First-principles data

formula; space group; case; method; remark; result
Nb₃Pd; Pm-3n; -; r2SCAN; -; "νH 0.328; polycrystalline longitudinal elastic wave velocity vl 5.666 km/s; transverse elastic wave velocity in the polycrystal 2.868 km/s; Debye temperature (elastic) 370.0 K"
CrPd₂Ag; P4/mmm; -; r2SCAN; -; "νH 0.325; polycrystalline longitudinal elastic wave velocity vl 4.617 km/s; transverse elastic wave velocity in the polycrystal 2.350 km/s; Debye temperature (elastic) 315.0 K"
YGaBr₆; Fm-3m; -; LDA; -; "νH 0.299; polycrystalline longitudinal elastic wave velocity vl 4.072 km/s; transverse elastic wave velocity in the polycrystal 2.179 km/s; Debye temperature (elastic) 220.6 K"
TiRuRhIn; F-43m; -; r2SCAN; -; "νH 0.293; polycrystalline longitudinal elastic wave velocity vl 5.838 km/s; transverse elastic wave velocity in the polycrystal 3.158 km/s; Debye temperature (elastic) 421.4 K"
NiP2; Pa-3; on the lattice of PtP2; r2SCAN; -; "νH 0.061; polycrystalline longitudinal elastic wave velocity vl 6.425 km/s; transverse elastic wave velocity in the polycrystal 4.394 km/s; Debye temperature (elastic) 570.0 K"
LaHg2Tl; Fm-3m; -; PBEsol; -; "νH 0.390; polycrystalline longitudinal elastic wave velocity vl 2.575 km/s; transverse elastic wave velocity in the polycrystal 1.094 km/s; Debye temperature (elastic) 125.0 K"
Ta₄CoRh; F-43m; -; HSE06; "not the ground state; doubtful"; "νH 0.322; polycrystalline longitudinal elastic wave velocity vl 4.379 km/s; transverse elastic wave velocity in the polycrystal 2.244 km/s; Debye temperature (elastic) 291.2 K"
Tl₂LiGaF₆; Fm-3m; -; PBEsol; -; νH 0.376